Simulation summary

formula & space group & system & functional & result \\
\hline
C$_{22}$H$_{18}$O$_{2}$ & P$\bar{1}$ & - & rVV10 & longest distance from C to its first shell of neighbours 1.522 Å \\
C8H6Br4 & P-1 & at 8 GPa & HSE06+D3 & longest distance from C to its first shell of neighbours 1.466 Å; change in volume -28.36 % \\
C$_{5}$FeO$_{5}$ & C2/c & 1 GPa & HSE06+D3 & longest distance from C to its first shell of neighbours 1.146 Å; change in volume -8.233 % \\
thiourea (CH$_{4}$N$_{2}$S) & Pnma & - & HSE06+D3 & longest distance from C to its first shell of neighbours 1.328 Å \\
CBr$_{2}$Se$_{4}$ & Pna2$_{1}$ & +1.5% [010] uniaxial strain & HSE06+D3 & longest distance from C to its first shell of neighbours 1.849 Å; mean transverse strain -0.457 % \\
C$_{18}$H$_{4}$Cl$_{4}$As$_{4}$S$_{4}$ & P$\bar{1}$ & +3% [001] uniaxial strain & r2SCAN+D3(BJ) & longest distance from C to its first shell of neighbours 1.397 Å; mean transverse strain -1.052 % \\
C$_{8}$H$_{8}$OSe$_{2}$ & P$\bar{1}$ & 0.5 GPa & HSE06+D3 & longest distance from C to its first shell of neighbours 1.505 Å; change in volume -4.074 % \\
C6H4Br2S & P21/c & at 1 GPa & HSE06+D3 & longest distance from C to its first shell of neighbours 1.436 Å; change in volume -8.900 % \\